Simulation summary

Na3AmI6 (C2, No. 5) by r²SCAN+rVV10 -> electron DOS effective mass 9.7 m_e, effective conduction band density of states (300 K) 7.5e+20 cm⁻³, CB1–CB2 separation within the CBM spin channel 2.73 eV, m_h 4.5 m_e, hole DOS mass m_dh 4.0 m_e, VB effective density of states at 300 K 2e+20 cm⁻³
LiMgCrF6 (P-31c, No. 163) by r²SCAN+U -> electron DOS effective mass 18 m_e, effective conduction band density of states (300 K) 1.9e+21 cm⁻³, CB1–CB2 separation within the CBM spin channel 0.00 eV, ΔE from CBM to opposite-spin CBM 0.79 eV, m_h 22 m_e, hole DOS mass m_dh 23 m_e